DFT results

According to DFT (PBEsol), S diffusion along the coincidence interface of Cu(111) with Si-terminated 3C-SiC(111) (matched at 13:9 surface cells, rotated by 13.9°, SiC strained by -1.4% and -1.4%) (remark: the same calculation in r2SCAN missed its lab check; an idealized interface) has an energy of the substitutional S above the most stable state of S there of 0.00 eV, an energy of the pair of substitutional S and a vacancy on Cu sites above the most stable state of S there of 0.86 eV and an energy of the S interstitial or interstitialcy above the most stable state of S there of 1.88 eV. According to r2SCAN meta-GGA, S diffusion along the (10$\bar{1}$3)[1$\bar{2}$10] symmetric tilt grain boundary in hcp Ru (remark: this method missed its lab check) has an energy of the substitutional S above the most stable state of S there of 0.00 eV, an energy of the pair of substitutional S and a vacancy on Ru sites above the most stable state of S there of 0.86 eV and an energy of the S interstitial or interstitialcy above the most stable state of S there of 0.11 eV. At the DFT (PBEsol) level, S diffusion along the Rh Σ5(001) twist GB (fcc) (remark: the same calculation in r2SCAN missed its lab check) shows an energy of the substitutional S above the most stable state of S there of 0.00 eV, an energy of the pair of substitutional S and a vacancy on Rh sites above the most stable state of S there of 0.83 eV and an energy of the S interstitial or interstitialcy above the most stable state of S there of 0.09 eV.